Computed values

Formula, Space group, Case, Theory, Remark, Result
wurtzite InSb, P63mc, -, LDA, -, lowest optical-branch frequency at the BZ center (negative for an imaginary mode) 28.78 cm⁻¹
LiAgCO3, Pm, -, MACE-MPA-0 (machine-learned potential), -, lowest optical-branch frequency at the BZ center (negative for an imaginary mode) 25.23 cm⁻¹
hcp Sc, P63/mmc, at a pressure of 6 GPa, MACE-MPA-0 (machine-learned potential), -, lowest optical-branch frequency at the BZ center (negative for an imaginary mode) 156.8 cm⁻¹
NbCoPb, F-43m, (110) plane strained biaxially by +4.5%, PET-OMAD-S (machine-learned potential), -, lowest optical-branch frequency at the BZ center (negative for an imaginary mode) 149.7 cm⁻¹
AgCuO, Cmme, -, PBE+D3, -, lowest optical-branch frequency at the BZ center (negative for an imaginary mode) 57.59 cm⁻¹
Au2NiAg, F-43m, at the lattice parameters of Cu2NiAg, PET-OMat-S (machine-learned potential), -, lowest optical-branch frequency at the BZ center (negative for an imaginary mode) 190.6 cm⁻¹
KHV2O6, R3, -, GGA-PBEsol, -, lowest optical-branch frequency at the BZ center (negative for an imaginary mode) -1450 cm⁻¹
BaHgF4, R-3m, -, GGA-PBEsol, -, lowest optical-branch frequency at the BZ center (negative for an imaginary mode) 46.05 cm⁻¹
AlWCN, P3m1, -, GGA-PBEsol, -, lowest optical-branch frequency at the BZ center (negative for an imaginary mode) 140.9 cm⁻¹
MgHf2Nb, Pmm2, -, GGA-PBE, -, lowest optical-branch frequency at the BZ center (negative for an imaginary mode) 30.23 cm⁻¹
CuPt-ordered InGaP2, R3m, (0001) plane strained biaxially by +3%, MACE-MPA-0 (machine-learned potential), -, lowest optical-branch frequency at the BZ center (negative for an imaginary mode) 68.75 cm⁻¹
In, P6/mmm, -, GGA-PBE, -, lowest optical-branch frequency at the BZ center (negative for an imaginary mode) -44.03 cm⁻¹
HfZr2TiO8, C2/m, -, GGA-PBEsol, -, lowest optical-branch frequency at the BZ center (negative for an imaginary mode) 77.85 cm⁻¹; average ε∞ 5.671; long-wavelength index of refraction (isotropic average) 2.381
GeSi9, R3m, -, Tersoff (force field), -, lowest optical-branch frequency at the BZ center (negative for an imaginary mode) 78.94 cm⁻¹
CaSnZr2O6, P4/mmm, -, GGA-PBEsol, -, lowest optical-branch frequency at the BZ center (negative for an imaginary mode) -181.6 cm⁻¹; average ε∞ 6.058
VSe2, P-3m1, at the lattice parameters of SnSe2, PBE+D3(BJ), -, lowest optical-branch frequency at the BZ center (negative for an imaginary mode) -102.8 cm⁻¹
MoSe2, -, "nanosheet, at the lattice parameters of MoS2", r²SCAN+rVV10+SOC, -, lowest optical-branch frequency at the BZ center (negative for an imaginary mode) 172.3 cm⁻¹
1T-SnSe2, P-3m1, +1.8% shear strain between [1-100] and [0001], rev-vdW-DF2, -, lowest optical-branch frequency at the BZ center (negative for an imaginary mode) 118.5 cm⁻¹
1T-TaSe2, P-3m1, "-2.25% biaxial strain in the (0001) plane, other dimensions held", r²SCAN+rVV10, -, lowest optical-branch frequency at the BZ center (negative for an imaginary mode) 155.0 cm⁻¹
4H-SiC, -, +1% uniaxial strain parallel to [11-20], Tersoff (force field), -, lowest optical-branch frequency at the BZ center (negative for an imaginary mode) 213.8 cm⁻¹
Fe3PdPt3Ni5, Pmmm, -, EAM (force field), doubtful: it relaxed to a cell whose proportions differ from the given one's by over 8%, lowest optical-branch frequency at the BZ center (negative for an imaginary mode) 80.77 cm⁻¹
Janus SnSSe, P3m1, (0001) plane strained biaxially by +0.75%, LDA, -, lowest optical-branch frequency at the BZ center (negative for an imaginary mode) 149.4 cm⁻¹
NiAs-type CrSb, P63/mmc, at a pressure of 15 GPa, GGA-PBEsol, -, lowest optical-branch frequency at the BZ center (negative for an imaginary mode) 174.4 cm⁻¹
Be3Ga, P-6m2, -, MACE-MPA-0 (machine-learned potential), doubtful: it relaxed to a cell whose proportions differ from the given one's by over 8%, lowest optical-branch frequency at the BZ center (negative for an imaginary mode) 113.3 cm⁻¹